Simulation summary

## a free-standing (-111) film of 6 cation layers cut from monoclinic (P21/c) ZrO2, bare, doped with 1 Hf for Zr per 44 Å² cell, dopants in the outermost cation layer
LDA on r²SCAN+rVV10 geometries results
remark: the same calculation in r2SCAN+rVV10 missed its lab check
segregation energy from the film's middle (negative if favorable): 0.060 eV per Hf